Computed values

Crystal; Symmetry; Theory; Remark; Result; experimental value
film of zinc selenide (110) [F-43m] on Sm2O2Te(103) [I4/mmm]; -; r2SCAN+rVV10 with HSE06 band edges; 4f levels left out; "Ev(ZnSe) - Ev(Sm2O2Te) -0.352 eV; Ec(ZnSe) - Ec(Sm2O2Te) -0.0355 eV"; -
calcium(110) [Fm-3m] deposited on NbPd3(112) [I4/mmm], fit 3; -; r2SCAN+rVV10; -; "interfacial work of separation 2.27 J m⁻²; shortest nearest-neighbour distance across the interface 2.51 angstrom; contact potential difference Φ(Ca) − Φ(NbPd3) -2.00 eV"; -
yttrium monosilicide (010) [Cmcm] contact to zinc fluoride (110) [P42/mnm], fit 3; -; r2SCAN+rVV10 with HSE06 band edges; this method failed a lab check: a barrier's change between two metals on one substrate; "n-type SBH 0.374 eV; p-type SBH 5.78 eV"; -
Mo3Ge on Si(111); -; r2SCAN with HSE06 band edges; -; "n-type SBH 0.354 eV; p-type SBH 0.765 eV"; -
ReW9; No. 123; r2SCAN; -; E_form 0.02 eV per atom; -
C9Rb; No. 67; r2SCAN; -; atomic volume 12.9 Å³/atom; -
δ-molybdenum mononitride; No. 186; r2SCAN; -; "crystallographic density Dx 9.09 g/cm³; crystal binding energy relative to isolated atoms 5.72 eV per atom; density of states at the Fermi level 0.34 per eV per atom"; MoN (hexagonal): density 9.18 g/cm³ (theoretical (full) density)
indium arsenide/AlAs0.75Sb0.25 heterojunction (substrate: In0.75Al0.25As(001)); -; HSE06+SOC; -; "Ec(AlAs0.75Sb0.25) - Ec(InAs) 0.887 eV; Ev(InAs) - Ev(AlAs0.75Sb0.25) 0.164 eV; calculated energy gap of InAs 0.316 eV; calculated energy gap of AlAs0.75Sb0.25 1.37 eV"; -
film of amorphous P0.7Zr0.3O2.35 on 4H-SiC; -; r2SCAN with hybrid band edges; "a learned potential made the glass; this method failed a lab check: barrier for electrons"; electron injection barrier 2.92 eV; -
Al0.125Ga0.875As/GaAs0.75Sb0.25 heterojunction (substrate: GaAs(001)); -; HSE06+SOC; -; "Ec(GaAs0.75Sb0.25) - Ec(Al0.125Ga0.875As) -0.0407 eV; Ev(Al0.125Ga0.875As) - Ev(GaAs0.75Sb0.25) -0.457 eV; calculated energy gap of Al0.125Ga0.875As 1.44 eV; calculated energy gap of GaAs0.75Sb0.25 0.941 eV"; -
In0.625Al0.0625Ga0.3125As/In0.5625Al0.4375P heterojunction (substrate: InP(001)); -; HSE06+SOC; -; "Ec(In0.5625Al0.4375P) - Ec(In0.625Al0.0625Ga0.3125As) 0.687 eV; Ev(In0.625Al0.0625Ga0.3125As) - Ev(In0.5625Al0.4375P) 0.522 eV; calculated energy gap of In0.625Al0.0625Ga0.3125As 0.630 eV; calculated energy gap of In0.5625Al0.4375P 1.84 eV"; -
Ti5Si3 on Si(111); -; r2SCAN with HSE06 band edges; -; "n-type SBH 0.321 eV; p-type SBH 0.798 eV"; -
yttrium disilicide (10-10) [P6/mmm] contact to zinc sulfide (110) [F-43m]; -; r2SCAN+rVV10 with HSE06 band edges; this method failed a lab check: a barrier's change between two metals on one substrate; "n-type SBH 1.68 eV; p-type SBH 1.72 eV"; -
In0.5Ga0.5As/In0.875Ga0.125As0.25P0.75 heterojunction (substrate: InP(001)); -; HSE06+SOC; -; "Ec(In0.875Ga0.125As0.25P0.75) - Ec(In0.5Ga0.5As) 0.187 eV; Ev(In0.5Ga0.5As) - Ev(In0.875Ga0.125As0.25P0.75) 0.295 eV; calculated energy gap of In0.5Ga0.5As 0.652 eV; calculated energy gap of In0.875Ga0.125As0.25P0.75 1.13 eV"; -
Rh on In2AsP(110); -; r2SCAN; -; γ_int -0.547 J m⁻²; -
ordered In0.75Ga0.25N; No. 31; r2SCAN; -; "crystallographic density Dx 6.77 g/cm³; formation energy ΔEcp relative to the most competing phases 15 meV per atom; crystal binding energy relative to isolated atoms 3.87 eV per atom"; -